Simulation summary

C₅H₆N₂O₄ (No. 15) by DFT-HSE06 → calculated energy gap 4.85 eV
C₇NClF₄ (No. 29) by DFT-HSE06 → calculated energy gap 4.47 eV
Rb₂CrSnF₆ (No. 12) by DFT-HSE06 → calculated energy gap 3.26 eV
Y₈GaAl₂ (No. 12) by DFT-r2SCAN → calculated energy gap 0.00 eV
Li₄GaTaO₆ (No. 5) by DFT-r2SCAN → calculated energy gap 4.70 eV
Na₃PuSb₂Te₆ (No. 12) by r2SCAN+rVV10 → calculated energy gap 0.76 eV
Sr₃CaTa₂O₉ (No. 14) by DFT-r2SCAN → calculated energy gap 4.31 eV
Na₂NbF₆ (No. 136) by DFT-HSE06 → calculated energy gap 2.43 eV
La₃NiIr₂Zn₃ (No. 189) by DFT-r2SCAN → calculated energy gap 0.00 eV
Sc₂Ru₃Ga (No. 166) by DFT-r2SCAN → calculated energy gap 0.00 eV
Sm₂GeB₂O₈ (No. 60) by DFT-HSE06 (remark: 4f levels left out) → calculated energy gap 6.66 eV
CuV₆O₁₅ (No. 2) by DFT-HSE06 → calculated energy gap 0.51 eV